Zr₂BN (space group Cmcm, orthorhombic) was studied in r2SCAN meta-GGA, where its smallest principal value of the phonon-limited resistivity tensor at 300 K equals 25.67 micro-ohm cm.